Crystal; Symmetry; System; Functional; Remark; Result
AlSiO3; P-31m; self-trapped electron; r2SCAN meta-GGA; -; "polaron binding energy 1.11 eV; level position below the CBM 2.55 eV; distortion energy E_dist 1.44 eV"
AgCuGeSe3; Cc; -; r²SCAN with HSE06 band edges; only lower bounds; "Fermi-level limit for hole doping measured upward from the top of the valence band -0.51 eV; n-type doping limit (E_CBM − EF) -0.16 eV"
Mg4TeSe2S(100) surface; P-4m2; Mg2Se2-terminated, with Mg2TeS beneath, from the bulk band edges; r²SCAN+rVV10; -; E_vac − E_VBM 5.75 eV
SrGeO3; P-1; Al on Ge's site, site 2i at 0.24 0.2 0.86; r²SCAN with HSE06 band edges; -; "trap level Et − Ev (0/+1) 0.65 eV; trap depth Ec − Et (0/+1) 4.60 eV; trap level Et − Ev (-1/0) 1.53 eV; trap depth Ec − Et (-1/0) 3.72 eV"
Cs3AlP2(100) surface; P21/c; Cs-terminated, with Cs and P beneath, from the bulk band edges; HSE06 hybrid DFT; -; E_vac − E_VBM 2.35 eV
Sr2RhSbO6; P21/c; missing O atom, site 4e at 0.25 0.72 0.46; r²SCAN with HSE06 band edges; further charges may be stable; "trap level Et − Ev (-1/0) 1.72 eV; trap depth Ec − Et (-1/0) 0.31 eV"
Zr3Co; Cmcm; (001) surface, ending in Zr over ZrCo; r2SCAN meta-GGA; -; m_loc of the uppermost Co sites 0.09 μB
CdSiP0.214As1.786; I-42d; random-alloy phase; HSE06 hybrid DFT; -; calculated energy gap 1.57 eV